Calculated properties

methyl-functionalized amorphous SiO<sub>2</sub> (model of SiOCH) with 2.8 Si-CH<sub>3</sub>/nm² and 1.4 OH/nm², WF6 adsorbed, 1.45 nm² cell; optB88-vdW//r2SCAN+rVV10 (remark: not checked against measurements; one patch of a glass that a learned potential made; the slab may have a lower form); molecular E<sub>ads</sub>, negative for exothermic adsorption -0.62 eV
bare W(110) surface, (cyclopentadienyl)tris(dimethylamido)hafnium adsorbed, 1.13 nm² cell; rev-vdW-DF2//r2SCAN+rVV10 (remark: this method missed its lab check on desorption; crowded by its periodic images; the adsorbed molecule has a nearly broken bond); molecular E<sub>ads</sub>, negative for exothermic adsorption -3.48 eV
a-Al<sub>2</sub>O<sub>3</sub> with a surface OH coverage of 7.2 per nm², Mo(CO)6 adsorbed on a full inhibitor layer of acetylacetone (enol) (bound by Hacac + OH* → C5H7O2* + H2O; 3.6 per nm²), 1.11 nm² cell; HSE06-D3(BJ)//r2SCAN+rVV10 (remark: not checked against measurements; one patch of a glass that a learned potential made; the slab has a lower form); molecular E<sub>ads</sub>, negative for exothermic adsorption -0.50 eV
amorphous HfO2 with 6.7 OH per nm², tetrakis(dimethylamido)hafnium adsorbed on a full inhibitor layer of methanethiol (bound by MeSH + OH* → CH3S* + H2O; 3.3 per nm²), 1.19 nm² cell; optB88-vdW//r2SCAN+rVV10 (remark: not checked against measurements; one patch of a glass that a learned potential made); molecular E<sub>ads</sub>, negative for exothermic adsorption -1.29 eV
bare Ru(0001) surface, tricarbonyl(1,3-cyclohexadiene)ruthenium adsorbed on a full inhibitor layer of 3-hexyne (bound by hexyne → C6H9* + ½ H2; 3.2 per nm²), 1.57 nm² cell; rev-vdW-DF2//r2SCAN+rVV10 (remark: not checked against measurements); molecular E<sub>ads</sub>, negative for exothermic adsorption -0.41 eV
β-Si<sub>3</sub>N<sub>4</sub>(0001) with 6.0 × 10¹⁴ cm⁻² OH and 6.0 × 10¹⁴ cm⁻² NH, (dimethylamino)trimethylsilane adsorbed, 1.50 nm² cell; r2SCAN+rVV10 (remark: not checked against measurements; the slab has a lower form); molecular E<sub>ads</sub>, negative for exothermic adsorption -0.94 eV
clean TiN (100) facet, RuO4 adsorbed on a full inhibitor layer of butylamine (bound by BuNH2 → C4H10N* + ½ H2; 5.6 per nm²), less one molecule per cell,, 1.78 nm² cell; optB88-vdW//r2SCAN+rVV10 (remark: not checked against measurements; the adsorbed precursor has a lower state, perhaps behind a barrier); molecular E<sub>ads</sub>, negative for exothermic adsorption -3.01 eV
bare Mo(110) surface, bis(acetylacetonato)dioxomolybdenum adsorbed on a full inhibitor layer of aniline (bound by aniline → C6H6N* + ½ H2; 2.6 per nm²), less one molecule per cell,, 1.54 nm² cell; optB88-vdW//r2SCAN+rVV10 (remark: not checked against measurements); molecular E<sub>ads</sub>, negative for exothermic adsorption -5.10 eV
bare Cu(111), H2O adsorbed on a full inhibitor layer of methanesulfonic acid (bound by MeSO3H → CH3SO3* + ½ H2; 5.4 per nm²), 1.48 nm² cell; r2SCAN+rVV10 (remark: this method missed its lab check on layers' densities and losses; includes a rearrangement of the surface); molecular E<sub>ads</sub>, negative for exothermic adsorption -0.63 eV
bare Co(0001), HfCl4 adsorbed on a full inhibitor layer of butanal (bound by butanal → C4H7O* + ½ H2; 6.1 per nm²), 1.47 nm² cell; rev-vdW-DF2//r2SCAN+rVV10 (remark: not checked against measurements); molecular E<sub>ads</sub>, negative for exothermic adsorption -0.30 eV
amorphous WO3 with 4.1 OH per nm² (a model of tungsten's native oxide), MoO2Cl2 adsorbed on a full inhibitor layer of acetic acid (bound by AcOH + OH* → C2H3O2* + H2O; 3.4 per nm²), less one molecule per cell,, 1.46 nm² cell; rev-vdW-DF2//r2SCAN+rVV10 (remark: not checked against measurements; one patch of a glass that a learned potential made); molecular E<sub>ads</sub>, negative for exothermic adsorption -0.65 eV
a-TiO<sub>2</sub> with a surface OH coverage of 4.1 per nm², H2O adsorbed on a full inhibitor layer of (dimethylamino)trimethylsilane (bound by SiMe3(NMe2) + H* → SiC3H9* + C2H7N; 3.4 per nm²), 1.46 nm² cell; HSE06-D3(BJ)//r2SCAN+rVV10 (remark: r2SCAN+rVV10 missed its lab check on layers' densities and losses; one patch of a glass that a learned potential made); molecular E<sub>ads</sub>, negative for exothermic adsorption -0.39 eV